Simulation summary

P-4m2 InGaAs2(112) [zincblende (110)] on I-42d ZnGeAs2(110), fit 2 / r²SCAN+rVV10 (remark: not checked against measurements) / valence offset (film less substrate): 0.00 eV / conduction offset (film less substrate): -0.36 eV
scheelite-type SrZnF4(001)/orthorhombic MoO3(100) interface / r²SCAN+rVV10 with HSE06 band edges / valence offset (film less substrate): -0.34 eV / conduction offset (film less substrate): 4.11 eV
cubic GeTe(110)/wolframite InNbO4(110) interface / r²SCAN+rVV10 with HSE06 band edges / valence offset (film less substrate): 3.95 eV / conduction offset (film less substrate): -0.64 eV
F-43m TiNiSn(110) on Fm-3m Li2Te(111) / r²SCAN+rVV10 with HSE06 band edges / valence offset (film less substrate): 1.49 eV / conduction offset (film less substrate): -0.83 eV
cubic CdS(100)/cubic Si(100) interface / r²SCAN+rVV10 with HSE06 band edges / valence offset (film less substrate): -1.27 eV / conduction offset (film less substrate): -0.28 eV [experiment: the interface of Si with CdS: valence band offset = 1.55 eV (in size), conduction band offset = 0.24 eV (Si's edge is the higher, amorphous Si on cleaved CdS, staggered gaps, photoemission)]
orthorhombic YF3(010)/pyrochlore La2Zr2O7(110) interface / r²SCAN+rVV10 with HSE06 band edges / valence offset (film less substrate): -3.22 eV / conduction offset (film less substrate): 1.55 eV
cubic BaS(100)/orthorhombic Rb2P3(011) interface / r²SCAN+rVV10 with HSE06 band edges / valence offset (film less substrate): -1.65 eV / conduction offset (film less substrate): 0.06 eV
tetragonal CuInS2(110)/cubic LaAlO3(110) interface / r²SCAN+rVV10 with HSE06 band edges / valence offset (film less substrate): 2.31 eV / conduction offset (film less substrate): -1.37 eV
rhombohedral Ga3PO7(11-20)/orthorhombic CsS(010) interface / r²SCAN+rVV10 with HSE06 band edges / valence offset (film less substrate): -3.89 eV / conduction offset (film less substrate): -1.12 eV
monoclinic SrGa4O7(100)/cubic CrN(100) interface / r²SCAN+rVV10 with HSE06 band edges / valence offset (film less substrate): -3.37 eV / conduction offset (film less substrate): -0.62 eV
cubic K2O(110)/cubic BP(110) interface / r²SCAN+rVV10 with HSE06 band edges / valence offset (film less substrate): -2.05 eV / conduction offset (film less substrate): -0.78 eV
monoclinic ZrS3(001)/rhombohedral YOF(0001) interface / r²SCAN+rVV10 with HSE06 band edges / valence offset (film less substrate): 0.88 eV / conduction offset (film less substrate): -3.81 eV